VSi in Cmcm; DFT (r2SCAN); formation energy: -0.42 eV per atom
PtNa in P63/mmc; r2SCAN+rVV10; net magnetic moment: 0.00 μB per atom
V2RhAlO8 in Cm; DFT (r2SCAN); static dielectric constant: 31.9
TiRbF5 in Pmmn; DFT (r2SCAN); energy above competing phases: 47 meV/atom